harmonic transition-state theory on r2SCAN+rVV10//rev-vdW-DF2 gives the reaction (Cp)* → cyclo[CCHCHCHCH]* + H* on Al-terminated RuAl(100) precovered with 3.7 I per nm² (1.07 nm² cell) (remark: the same calculation in rev-vdW-DF2 missed its lab check on clean surfaces' barriers) a log₁₀ of the forward rate constant kf (s⁻¹) at 200 °C of -8.5, a log₁₀ of the forward rate constant kf (s⁻¹) at 300 °C of -4.8, a log₁₀ of the forward rate constant kf (s⁻¹) at 400 °C of -2.2 and a log10 of the reverse rate constant in s⁻¹ at 300 °C, per site at unit coverages of -0.5. r2SCAN-D4/SMD//B3LYP-D4 predicts that Ga-N bond breaking by OH⁻(aq) in GaN modeled as a GaCl2(H2O)-NHGa(OH)2(H2O) cluster (3 further explicit waters, etchant at 1 mol/L, hydrolysis) (remark: this method missed its lab check; the change with temperature is unreliable; the metal has fewer neighbors than in many solids, so may react far more easily than its film; the metal may hold too few waters; ωB97M-V's barriers on metals are below measured ones; forms with a further bridge, which can be much lower, were left out) has a base-10 logarithm of the per-bond Eyring rate in s⁻¹ at 80 °C and an etchant concentration of 1 mol L⁻¹ of 4.1. RPBE//rev-vdW-DF2 predicts that cleavage of SiH3N(CH3)2* into SiH2N(CH3)2* + H* on a tetragonal WSi2(112) slab terminated by Si and pre-covered by 4.8 CH3 per nm² (1.24 nm² cell) (remark: the surface itself rearranges; it binds differently on the clean surface) has an ETS(covered) − ETS(clean), both relative to the gas phase of 2.39 eV. PBEsol on HSE06 geometries predicts that In on the P site (In(P)) in zinc-blende indium phosphide (space group F-43m) (charge +1, spin 3/2, about Td symmetry, nucleus: In with 3 P at 2.54 Å and 1 In at 2.84 Å, 2.84 Å from the atom with the most spin, mean of 4 alike) has a net spin within the atom's Voronoi cell of 0.196 electrons. r2SCAN+rVV10 gives the reaction SiH2Br2(g) → SiH2Br* + Br* (dissociative adsorption; SiH2Br goes to the Si rest atom and Br to the Si adatom) at an adatom and the nearest rest atom (bare Si and bare Si) on clean Si(111)-2×2 with adatoms (1.54 nm² cell) a length of the newly formed Si-Si bond in the product of 2.35 angstrom and a r(Br-Si), bond formed, in the product geometry of 2.24 angstrom. DD-r2SCAN + one-dimensional multiphonon theory with HSE06 coupling predicts that Tc on Sn's site in rutile SnO2 (space group P42/mnm) (net spin 2 μB at charge +1 and 3 μB at charge 0) (remark: from an extrapolated curve; depends on where the coupling is taken; such values missed their lab check badly, and real capture can be far faster) has a hole-capture cross section of the 0 charge state at room temperature, direct multiphonon process of 9.6e-21 cm². r2SCAN predicts that an H on metal at interstitial H (charge -1) in In-Zn-O in the amorphous phase (In:Zn at. ratio 1:5) (remark: such values missed their lab check, which had only other elements; a learned potential made the glass; some sites aren't minima in HSE06; some sites include a lasting rearrangement of the glass; most sites probably have a lower form) has a ²H NQCC magnitude abs(C_Q), averaged over the 6 sites where it is bonded to 3 Zn of 0.055 MHz. HISS predicts that O on N's site with added H near the interface of Al2O3 on GaN(0001) (0.9 Å into the GaN from interface 1, the Ga face, (0001), of GaN against Al2O3) (remark: one site in one model; shallow levels aren't counted) has a thermodynamically stable charge state for EF at the GaN valence band maximum of 2 e and a q(EF = E_CBM), GaN of 0.00 e. PBEsol predicts that a kink in the close-packed A ledge with a square microfacet on the (111) surface plane of iridium (space group Fm-3m) (unreconstructed, from the vicinal (9 7 13) surface with kinks 6.8 Å apart and terraces 9.1 Å wide, for the Ir atom with 7 neighbours within 3.25 Å) has a z − z_bulk (z along the outward normal of the vicinal surface) of -0.15 angstrom, an average bond length change relative to bulk of -2.6 % and an εd − EF (occupied states only) of -2.92 eV. PBEsol ΔSCF on r2SCAN+rVV10 geometries predicts that an N atom (in C4H11GaN2; bonded to 2 C and Ga; accepting an H bond from O; one of 2 alike) of the adsorbed product of the step O-Ga(NMe2)2* + H → O-Ga(NMe2)(NMeCH2)* + H2 (earlier: Ga(NMe2)3 monomer binds at O-H and loses NMe2 as HNMe2) on α-cristobalite SiO2(101) with 4.9 Q³ silanols/nm² (coverage 0.61 per nm²) (remark: its lab check passed, but had no case like this; the product may have lower forms) has an EB(N 1s) (adsorbate-free surface E_vac = 0, calibrated to one experimental line) of 404.47 eV. PBEsol predicts that GaSb (space group F-43m) (in tension along [110], other stresses relaxed) has a Cauchy stress at 15% tensile strain of 7.61 GPa, a Cauchy stress at 17.5% tensile strain of 7.78 GPa, a Cauchy stress at 18.8% tensile strain of 7.88 GPa, a Cauchy stress at 20% tensile strain of 7.79 GPa, a Cauchy stress at 20.6% tensile strain of 7.70 GPa and a Cauchy stress at 21.2% tensile strain of 7.27 GPa. PW6B95-D3(BJ)//ωB97X-D3(BJ) predicts that the gas-phase abstraction Pt(MeCp)(CH3)3 + CF3 → Pt(cyclo[C(CH2)CHCHCHCH])(CH3)3 + CHF3 (remark: the same calculation in ωB97M-V missed its lab check on activation energies) has a ΔH‡ (298 K, doublet path, vs. separated reactants) of 22.0 kJ mol⁻¹. ωB97M-V with measured sublimation enthalpies gives Ni(CO)4(g) + 4 N2O(g) → Ni(s) + 4 CO2(g) + 4 N2(g) (remark: this method missed its lab check) a ΔHr at 298 K of -14.52 eV. r2SCAN + T-matrix and Boltzmann transport predicts that Re on Si's site in 3C-SiC (space group F-43m) (charge +1, 2 unpaired electrons, no free-carrier scattering, 1e20 defects/cm³) (remark: this method missed its lab check on dopants that give free carriers; the defect's scattering is probably a little low; leaves out scattering by the defect's spin or reorientation) has a phonon thermal conductivity at room temperature with defect-induced force-constant changes but no mass difference of 357 W/m·K. ωB97X-D3(BJ) gives the product complex of the gas-phase protolysis TaH2(CH3O)Cp2 + CH3OH → TaH(CH3O)2Cp2 + H2 (singlet) a H–H distance (bond formed in the reaction) of 0.76 angstrom and a H–H Mayer bond order (bond formed in the reaction) of 0.97. HSE06 on r2SCAN geometries gives an extra Au atom in OSG (SiCOH) in which one quarter of the bridges are CH2 (charge 0, mean over cells) (remark: not checked against measurements; the glass is a bond-switching model) an Em for migration 10 Å away from the lowest-energy site of 0.67 eV.